Q: What does HSE give for the (010) surface of alumotantite (aluminium tantalate) (terminated by 2 O, with Al beneath, from the bulk band edges)?
A: The E_vac − E_VBM is 7.93 eV.

Task: estimate the HSE result for a randomly substituted solid solution of Mn0.033B0.967N (space group P6_3/mmc) (remark: The cell didn't keep the structure that is given, since its atoms moved up to 1.1 Å from their sites, so its values are those of a distorted form).
Answer: calculated energy gap 1.84 eV

Task: estimate the r²SCAN result for the (001) surface of RbVO2(SeO4)·3H2O (space group P2_1) (O-terminated, with H beneath).
Answer: outward relaxation of surface O atoms relative to the slab center 0.04 angstrom

Task: estimate the r²SCAN result for the (0001) surface of Nb2Zn3Al (space group R-3m) (Nb-terminated, with Al beneath and, on the other side, terminated by 3 Zn, with Nb beneath).
Answer: mean surface energy γ 2.00 J m⁻² and mean direction-averaged surface stress (tensile positive) 2.0 N/m

Q: What does r²SCAN give for a random alloy of SrNb0.75Ge0.25O3 (space group Pm-3m)?
A: The mean magnitude of m_s(Nb) inside atomic spheres is 0.17 Bohr magnetons.

Q: What does r²SCAN give for a vacancy on the Hf sublattice in ordered Hf0.5Zr0.5O2 (space group Pc) (modeled as an ordered alloy) (remark: v_Hf(0) can rearrange into a lower defect; the host may rearrange around v_Hf(0); the host may rearrange around v_Hf(-1); v_Hf can rearrange into a lower defect)?
A: The charge-state transition level (0/-1) referenced to the VBM is 0.69 eV.

Task: estimate the r2SCAN with HSE06 band edges result for a vacancy on the O sublattice in ordered Ga0.5Al1.5O3 (space group P-1) (Wyck. 2i, x/a = 0.12, y/b = 0.83, z/c = 0.67) (remark: further charges may be stable).
Answer: charge-state transition level (+2/0) referenced to the VBM 2.79 eV and charge-state transition level (+2/0) under the CBM 2.98 eV

Q: What does r2SCAN+rVV10 give for the (100) surface of K3BS3 (space group P2_1/c) (K-terminated, with S beneath)?
A: The outward relaxation of surface K atoms relative to the slab center is 0.13 angstrom.